First-principles data

gaseous SF3Cl, name: chlorotrifluorosulfur; PBE0-D3(BJ)//ωB97X-D3(BJ) (remark: not checked against measurements); vertical ionization energy 11.98 eV; adiabatic ionization energy (the cation is in loosely held pieces) 10.44 eV; vertical electron affinity 0.58 eV; anion vertical detachment energy 4.30 eV
gaseous SnCp, name: (cyclopentadienyl)tin; B2GP-PLYP-D3(BJ)//ωB97X-D3(BJ) (remark: not checked against measurements); vertical ionization energy 5.72 eV; adiabatic ionization energy 5.09 eV; vertical electron affinity 0.32 eV; adiabatic electron affinity (the anion is rearranged) 0.78 eV; anion vertical detachment energy (the anion is rearranged) 1.17 eV
gaseous TaCl2(OEt), name: dichloro(ethoxo)tantalum; r²SCAN-D4//ωB97X-D3(BJ) (remark: not checked against measurements); vertical ionization energy 6.78 eV; adiabatic ionization energy 6.66 eV; vertical electron affinity 0.43 eV; adiabatic electron affinity 0.69 eV; anion vertical detachment energy 0.99 eV
gaseous SeI, name: selenium monoiodide; CCSD(T)//ωB97X-D3(BJ) (remark: not checked against measurements); vertical ionization energy 8.76 eV; adiabatic ionization energy 8.77 eV; adiabatic electron affinity 2.47 eV
gaseous NiCp(allyl), name: (allyl)(cyclopentadienyl)nickel; ωB97M-V//ωB97X-D3(BJ) (remark: not checked against measurements; the double hybrid and the other functionals disagree); vertical ionization energy 6.94 eV; anion vertical detachment energy 1.12 eV
gaseous CoF(OH), name: fluoro(hydroxo)cobalt; PBE0-D3(BJ)//ωB97X-D3(BJ) (remark: not checked against measurements; not a one-electron transition, so may not be a spectrum's first strong band); vertical ionization energy 10.23 eV
gaseous SnF4(py), name: tetrafluoro(pyridine)tin; ωB97M-V//ωB97X-D3(BJ) (remark: not checked against measurements); vertical ionization energy 10.94 eV; adiabatic ionization energy (the cation is in loosely held pieces) 10.19 eV; vertical electron affinity 0.74 eV; adiabatic electron affinity 1.44 eV; anion vertical detachment energy 2.97 eV
gaseous WO2(OH)2, name: dihydroxodioxotungsten; CCSD(T)//ωB97X-D3(BJ) (remark: not checked against measurements); vertical ionization energy 11.35 eV; adiabatic ionization energy 10.83 eV; adiabatic electron affinity 1.06 eV; anion vertical detachment energy 2.34 eV